DFT results

Formula	System	Functional	Remark	Result
clean Si(001)-2×1 having a lone gallium atom in the subsurface position just under the site	reaction PH3(g) → PH2* + H* (dissociative adsorption) at the two atoms of one dimer (bare Si and bare Si), 2.36 nm² cell	RPBE//r2SCAN+rVV10	r2SCAN+rVV10 missed its lab check on barriers	transition-state energy relative to the separated reactants -0.03 eV; reverse barrier 1.69 eV
zinc-blende indium monophosphide	V(In), charge 0, spin 1/2, about Cs symmetry, nucleus: P with 4 In at 2.54 to 2.62 Å, 6.15 Å from the atom with the most spin, mean of 2 alike	HSE	a lower, rearranged state exists; the state is in doubt; the isotropic part lacks core polarization	eigenvalue of A(³¹P) closest to zero 138 MHz; ³¹P principal hyperfine coupling constant (intermediate in magnitude) 140 MHz; ³¹P principal hyperfine coupling constant (largest in magnitude) 166 MHz
6-atom iridium cluster on the α-cristobalite SiO2(101) surface functionalized with 4.9 Si-CH3 groups/nm²	lowest form found, unreacted with the surface	GGA-PBEsol	the same calculation in r2SCAN+rVV10 missed its lab check; rests on an intact structure that is metastable against reacting with the surface	−E_form per atom of the adsorbed cluster, relative to isolated adatoms (positive = stable) 4.40 eV; formation energy per metal atom (reference: bulk metal) 3.44 eV; E_b/n relative to isolated gas-phase atoms (positive = bound) 4.94 eV; splitting energy into 4-atom + 2-atom adsorbed clusters 5.24 eV
HCHO/Ru(10-11) adsorption system	-	optB88-vdW//rev-vdW-DF2	the same calculation in rev-vdW-DF2 missed its lab check	adsorption energy E_ads (negative = bound) -1.85 eV; formation energy (gas-phase references: CH4, H2O, H2) 0.42 eV